Calculated properties

wurtzite ZnO (P63mc), vacancy of Zn, charge 0, spin 1, about Cs symmetry, nucleus: Zn with 4 O at 1.94 to 2.00 Å, 2.0 Å from the atom with the most spin, mean of 2 alike, the lower in isotropic coupling's size of 2 such by r²SCAN on HSE06 geometries (remark: the isotropic part lacks core polarization) -> a_iso(⁶⁷Zn) -9.35 MHz, Zn-67 anisotropic HFCC A_dip (A∥ = A_iso + 2A_dip) -0.92 MHz
ZnGaInO4 (P2/m), chromium atom occupying a gallium lattice site, Ga and Zn ordered in rows, charge +2, spin 1/2, about Cs symmetry, nucleus: Zn with 4 O at 1.95 to 2.02 Å, 3.31 Å from the atom with the most spin, mean of 2 alike by DD-PBE0 on HSE06 geometries (remark: the isotropic part lacks core polarization) -> a_iso(⁶⁷Zn) 2.97 MHz, Zn-67 anisotropic HFCC A_dip (A∥ = A_iso + 2A_dip) 0.24 MHz